Calculated properties

## Y2SSeH2 (P-3m1)
GGA-PBEsol results
calculated smallest direct gap: 1.788 eV

## cesium gold copper selenide Cs2AuCuSe2 (C2/m)
HSE results
calculated smallest direct gap: 2.498 eV